compound & space group & system & method & quadrupole coupling eQVzz/h of ²⁷Al [MHz] & net spin on the atom (in its Voronoi cell) [electrons] \\
\hline
wurtzite AlN & P63mc & interstitial Al, charge 0, spin 1/2, about Cs symmetry, nucleus: Al with 3 N at 1.89 to 1.94 Å and 1 Al at 2.30 Å, with the most spin & r²SCAN on HSE06 geometries & -7.51 & 0.177 \\
corundum (Al$_{2}$O$_{3}$) & - & Cu dopant on an Al site (Cu$_{Al}$), charge -1, spin 1/2, about C1 symmetry, nucleus: Al with 6 O at 1.84 to 2.00 Å, 2.77 Å from the atom with the most spin & r²SCAN on HSE06 geometries & 1.72 & -0.001 \\